With PBEsol, we obtain for Ce2STeH2 (P-3m1, #164) a net magnetization of 0.32 μB/atom.
With LDA, we obtain for MnAu2Sn (Fm-3m) a net magnetization of 1.01 μB/atom.
With LDA, we obtain for Fe7Al (I4/mmm, #139) (+2.4% isotropic strain within the (001) plane) a net magnetization of 1.59 μB/atom.
With HSE06, we obtain for Hf3VCo4 (P4/mmm, #123) (+2% isotropic strain within the (001) plane) a net magnetization of 0.64 μB/atom.
With r2SCAN-L, we obtain for Mn2CoPb (F-43m) a net magnetization of 2.20 μB/atom.
With PBEsol, we obtain for Cu4NiSi2S7 (C2, #5) (under 3 GPa) a net magnetization of 0.08 μB/atom.
With LDA, we obtain for FeCoAl2 (P4/mmm, #123) (remark: doubtful) a net magnetization of 0.15 μB/atom.
With WC, we obtain for Ti2MnF9 (P-3m1, #164) a net magnetization of 0.50 μB/atom.
With PBEsol, we obtain for LiZnFeO3 (C2, #5) (remark: doubtful: it relaxed to a cell whose proportions differ from the given one's by over 8%) a net magnetization of 0.00 μB/atom.
With optB86b-vdW+U, we obtain for C14H24N2NiO15P4 (C2/c, #15) (+2% isotropic strain within the (001) plane) a net magnetization of 0.03 μB/atom.
With HSE06, we obtain for Ni2AgCu5 (C2/m) (+2% uniaxial strain along [001]) a net magnetization of 0.19 μB/atom.
With PBEsol, we obtain for CuSiF6 (P-1) a net magnetization of 0.12 μB/atom.
With rev-vdW-DF2, we obtain for Mo2V2STe7 (P3m1) (+1% uniaxial strain along [0001], other dimensions held) a net magnetization of 0.13 μB/atom.
With LDA, we obtain for CoCrRhSe4 (Cm, #8) (parallel magnetic moments) a net magnetization of 0.33 μB/atom.
With r²SCAN, we obtain for PdCo2Pt5Ni2 (P2/m) (-1% uniaxial strain along [100]) a net magnetization of 0.79 μB/atom.
With AM05, we obtain for NpNi2Si2 (I4/mmm, #139) a net magnetization of 0.34 μB/atom.